According to r²SCAN+rVV10, CaTh2Bi3 in Immm has a magnetic moment per atom of 0.0 μ_B/atom. According to r²SCAN, Lu₂BeO₄ in Pnma has a magnetic moment per atom of 0.0 μ_B/atom. According to r²SCAN, Mg2HgCdS4 in I-42m has a magnetic moment per atom of 0.0 μ_B/atom. At the r²SCAN+U level, BaTm₂NiO₅ in Immm (remark: 4f moments left out) shows a magnetic moment per atom of 0.0 μ_B/atom. According to r²SCAN, Nb2Co in I4/mcm has a magnetic moment per atom of 0.0 μ_B/atom. According to r²SCAN+U, SrNi₂(PO₄)₂·2H₂O in C2/m has a magnetic moment per atom of 0.0 μ_B/atom. At the r²SCAN+rVV10 level, Pb₇SnTe₈ in Fm3̄m shows a magnetic moment per atom of 0.0 μ_B/atom. When Tm (P63/mmc) is measured, the saturation moment per atom is 7.14 μB (extrapolated to 0 K). At the rev-vdW-DF2 level, Tm in R-3m (remark: 4f moments left out) shows a magnetic moment per atom of 0.0 μ_B/atom. According to r²SCAN+rVV10, KBa₄O₅ in I4/m (remark: the magnetic order is undecided) has a magnetic moment per atom of 0.1 μ_B/atom. At the r²SCAN+U+rVV10 level, PbMn₂Cl₆ in P3̄1m shows a magnetic moment per atom of 0.0 μ_B/atom. At the r²SCAN level, CuRh2Te4 in Fd-3m shows a magnetic moment per atom of 0.0 μ_B/atom. At the r²SCAN+rVV10 level, Mg₂Al₂Se₅ in P3̄m1 shows a magnetic moment per atom of 0.0 μ_B/atom. According to r²SCAN0, Ba₂BiTaO₆ in C2/m has a magnetic moment per atom of 0.0 μ_B/atom. At the HSE06+D3 level, LiOH (lithium hydroxide) in P4/nmm shows a magnetic moment per atom of 0.0 μ_B/atom. At the r²SCAN+rVV10 level, Y₆IrSe₅ in C2/m shows a magnetic moment per atom of 0.0 μ_B/atom. According to r²SCAN+rVV10, Ti2VMo2 in R-3m (remark: the magnetic order is undecided) has a magnetic moment per atom of 0.1 μ_B/atom.